Computed values

MoTe2, Bi substituting for Mo in a sheet, 8.33% Bi
functional: PBEsol
workfunction: 4.68 eV

monoclinic Ge2 Ni1 Pt1(010) slab in P2_1/m, 5.4 Å thick film
functional: PBE+rVV10L
workfunction: 4.70 eV